First-principles data

Within LDA, WSSe in R3m, No. 160 (remark: doubtful: it includes the strain energy of another functional's geometry) is found to have an energy per atom referenced to the P3m1-ordered phase with 13% unlike pairs of -5.031 meV per atom.